Computed values

Formula; Case; Functional; Remark; Result
H interstitial near the amorphous HfO2/amorphous InGaZn4O7 interface; depth of 3.4 Å in amorphous InGaZn4O7 from interface 1, 1 O neighbor(s) in charge state +1, 2 Zn neighbor(s) in charge state -1; HSE06; "one site in one model; one charge is only metastable; the glass itself may hold the carrier; this method missed its lab check"; "transition level above valence band of amorphous InGaZn4O7 (+1/-1) 3.40 eV; transition level below conduction band of amorphous InGaZn4O7 (+1/-1) -0.93 eV; transition level above valence band of amorphous HfO2 (+1/-1) 3.10 eV; transition level below conduction band of amorphous HfO2 (+1/-1) 2.45 eV"
O-vacancy defect near the interface of an amorphous Al2O3 film on amorphous InGaZn4O7; distance from interface 1 into the amorphous InGaZn4O7: 2.2 Å; HSE06; "one site in one model; a metastable level; the glass itself may hold the carrier; a lower structure may be missing; this method missed its lab check"; transition level above valence band of amorphous InGaZn4O7 (+2/+1) 2.22 eV